Calculated properties

| formula | case | functional | remark | result |
|---|---|---|---|---|
| reaction Ti(N(CH3)2)(Cp)* → Ti(N(CH3)2)* + (Cp)* on Si-terminated TiSi(210) (axes b < c < a) | - | r²SCAN+rVV10//rev-vdW-DF2 | this method puts whole depositions too far uphill | ΔEr (each adsorbed species calculated separately) 1.48 eV |
| reaction Ni(Me-amd)2* + H* → Ni(Me-amd)* + HMe-amd* on Ni/Si-terminated NiSi(111) | HMe-amd: N,N'-dimethylacetamidine, Me-amd: N,N'-dimethylacetamidinate | optB88-vdW//rev-vdW-DF2 | this method puts whole depositions too far uphill | ΔEr (each adsorbed species calculated separately) -0.79 eV |
| Mo(NH₃)Br₂*-to-Mo(HBr)(NH₂)Br* conversion on Mo/N-terminated beta-Mo₂N(001) | - | RPBE//rev-vdW-DF2 | this method puts whole depositions too far uphill | ΔEr (each adsorbed species calculated separately) 1.41 eV |
| clean (0001) facet of Ru | reaction toluidine → C7H8N* + H* (by N-H scission; toluidine = p-toluidine), slab cell with a surface area of 1.01 nm² | optB88-vdW//r²SCAN+rVV10 | not checked against measurements | annealed-surface reaction energy, separated reactants to adsorbed products -2.84 eV |
| reaction SiBr* → Br* + Si* on Si/Ti-terminated C54-TiSi2(131) (axes a < b < c) | - | optB88-vdW//rev-vdW-DF2 | not checked against measurements | ΔEr (each adsorbed species calculated separately) -1.38 eV |
| surface step C₂H₅(ads) → C₂H₄(ads) + H(ads) on CsCl-structured RuSi(110) with mixed Ru/Si termination | - | optB88-vdW//rev-vdW-DF2 | not checked against measurements | ΔEr (each adsorbed species calculated separately) 0.12 eV |
| clean (110) facet of Mo | reaction PhSH → SPh* + H* (by S-H scission; PhSH = benzenethiol), slab cell with a surface area of 1.12 nm² | r²SCAN+rVV10 | not checked against measurements | energy of the adsorbed products relative to the separated reactants -5.61 eV |
| a-TiO₂ (4.1 OH/nm²) | reaction Ru(tmm)(CO)3 → Ru(tmm)(CO)2* + CO (Ru(tmm)(CO)3 = tricarbonyl(trimethylenemethane)ruthenium) at a full inhibitor layer of aniline (bound by aniline + OH* → C6H6N* + H2O; 2.7 per nm²), less one molecule per cell,, slab cell with a surface area of 1.46 nm² | HSE06-D3(BJ)//r²SCAN+rVV10 | not checked against measurements; one patch of a glass that a learned potential made | energy of the adsorbed products relative to the separated reactants -0.04 eV; reaction energy to the fully separated products, referenced to the separated reactants 0.38 eV |
| dissociation of adsorbed Al(CH₃CH(CH₂)CH₃)Br into adsorbed AlBr and CH₃CH(CH₂)CH₃ on Al-terminated Al₃Ti(110) | - | optB88-vdW//rev-vdW-DF2 | this method puts whole depositions too far uphill | ΔEr (each adsorbed species calculated separately) 0.49 eV |
| a-Si₂N₂O | reaction Si-N + H2 → Si-H + H-N of one molecule with one Si-N bond, one scissile bond of 1.88 Å chosen for a low-energy transition state and product, 4 N around the attacked Si, 3 Si around the leaving N at 89° and 156° to the scissile bond | r²SCAN+rVV10 | this method missed its lab check on reaction energies; a learned potential made the glass | reaction energy relative to the gas-phase molecule and the pristine glass (negative = exothermic) -0.72 eV |
| amorphous SiO₂ containing one OH for every six silicon atoms (simulated as Si₃₆O₇₅H₆) | reaction Si-OH + NH3 → Si-NH2 + H2O of one molecule with one Si-OH bond, one representative site: d(Si–O) = 1.61 Å, ∠Si–O–H = 119°, attacked Si neighbors 4 O, leaving O neighbors 1 H + 1 Si | r²SCAN+rVV10 | this method missed its lab check on reaction energies; the glass is a bond-switching model | ΔEr (free gas + empty glass → reacted glass + free gaseous byproduct, < 0 if favorable) 0.45 eV |
| a-HfO₂ (6.7 OH/nm²) | reaction GeH4 → GeH3* + H* (with the H going to the surface's O), slab cell with a surface area of 1.19 nm² | optB88-vdW//r²SCAN+rVV10 | not checked against measurements; one patch of a glass that a learned potential made; other bonds change too | energy of the adsorbed products relative to the separated reactants 0.37 eV |
| the reaction Hf(NH)* → HfN* + H* on Hf/N-terminated HfN(100) | - | RPBE//rev-vdW-DF2 | this method puts whole depositions too far uphill; the program warned about an electronic state | ΔEr (each adsorbed species calculated separately) -0.10 eV |
| otherwise clean Si(001)-2×1 | reaction In(CH3)2* → InCH3* + CH3* (decomposition of an adsorbed fragment; the group's CH3 moves to a surface Si atom that is three or more bonds from its site, and its In atom bonds to a surface Si atom that is two bonds from its site) at the two atoms of one dimer (Si-In(CH3)2 and Si-CH3), 2.36 nm² cell | RPBE//r²SCAN+rVV10 | not checked against measurements; the surface rearranged as it relaxed | E_rxn to the product, at the best site located -1.63 eV |
| reaction Ir(acac)(CO)* → Ir(acac)* + CO* on Si-terminated IrSi(011) (axes b < a < c) | acac: acetylacetonate | rev-vdW-DF2 | this method puts whole depositions too far uphill | ΔEr (each adsorbed species calculated separately) 1.07 eV |
| Al(CH₃)₂Cl(ads) → Al(CH₃)₂(ads) + Cl(ads) on the Cu(111) surface | - | r²SCAN+rVV10//rev-vdW-DF2 | this method puts whole depositions too far uphill | ΔEr (each adsorbed species calculated separately) 0.16 eV |
| dissociation of adsorbed CH₂CHCCH into adsorbed CHCHCCH and H on the Co/Si-terminated CoSi₂(110) surface | - | r²SCAN+rVV10//rev-vdW-DF2 | not checked against measurements | ΔEr (each adsorbed species calculated separately) -0.31 eV |
| amorphous Si3N4 with 4.3 NH2 and 4.3 NH per nm² | etch step (*N)SiF3 + H2O(g) → *NH + SiF3(OH)(g) (H2O breaking the last Si-N back bond; once the site has reacted with 2 HF; the site also has a dative bond to *NH2), at the Si that starts bonded to F at 1.61, F at 1.61, F at 1.63, N at 1.73 and N at 2.15 Å, whose 1.73 Å bond breaks, 1.16 nm² cell | RPBE//r²SCAN+rVV10 | not checked against measurements; its edge-sharing tetrahedra may be unusually reactive; one patch of a glass that a learned potential made; one site of one small amorphous model; the surface is metastable, as it has a lower form | E_rxn (non-interacting products minus non-interacting reactants) -0.73 eV; final-state energy relative to the separated reactants (products still adsorbed) -0.84 eV; E_des of the gaseous product 0.10 eV |
| hydrogen-free a-SiOC containing 9 at.% carbon (Si₄₂C₁₀O₆₄ cell) | reaction Si-O + H2O → Si-OH + H-O of one molecule with one Si-O bond, site selected as typical, Si–O distance 1.61 Å, first shell of 4 O for the attacked Si and 2 Si for the leaving O, Si–O–Si = 129° | r²SCAN on r²SCAN+rVV10 geometries | the same calculation in r2SCAN+rVV10 missed its lab check on reaction energies; the glass is a bond-switching model; the attacked bond doesn't fully break | reaction energy relative to the gas-phase molecule and the pristine glass (negative = exothermic) 0.51 eV |
| otherwise clean GaAs(001)-β2(2×4) surface | reaction Ga(CH3)2* → GaCH3* + CH3* (decomposition of an adsorbed fragment; the group's CH3 moves to a surface Ga atom that is two bonds from its site, and its Ga atom bonds to a surface As atom that is bonded to its site) at a threefold atom at the trench's edge and the dimer atom that it bears (Ga-CH3 and As-Ga(CH3)2), lateral cell area of 2.55 nm² | RPBE//r²SCAN+rVV10 | not checked against measurements; the surface rearranged as it relaxed | reaction energy (ΔE_rxn) 0.33 eV; E_rxn to the product, at the best site located -0.09 eV |
| CH₃CHO(ads) → CH₃CO(ads) + H(ads) on the Ir(211) surface | - | optB88-vdW//rev-vdW-DF2 | not checked against measurements | ΔEr (each adsorbed species calculated separately) -0.77 eV |
| the reaction AlClF* → AlF* + Cl* on Al/Ni-terminated NiAl(110) | - | RPBE//rev-vdW-DF2 | this method puts whole depositions too far uphill | ΔEr (each adsorbed species calculated separately) 0.68 eV |
| otherwise clean Si(001)-(2×1) with one subsurface Ge atom directly below the reaction site | reaction BH2* → BH* + H* (decomposition of an adsorbed fragment; the group's H moves to a surface Si atom that is three or more bonds from its site, and its B atom bonds to a surface Si atom that is two bonds from its site) at the two atoms of one dimer (Si-BH2 and Si-H), lateral cell area of 2.36 nm² | r²SCAN+rVV10 | not checked against measurements; the path was followed in a higher electronic state; the surface rearranged as it relaxed | reaction energy (ΔE_rxn) -0.62 eV |
| a-Al₂O₃ (7.2 OH/nm²) | reaction OH* + OctPO3H2 → C8H18O3P* + H2O (OctPO3H2 = octylphosphonic acid), slab cell with a surface area of 2.22 nm² | HSE06-D3(BJ)//r²SCAN+rVV10 | not checked against measurements; one patch of a glass that a learned potential made; the path is probably at a poor site; the slab has a lower form | energy of the separated products relative to the separated reactants, with surface annealing -1.58 eV |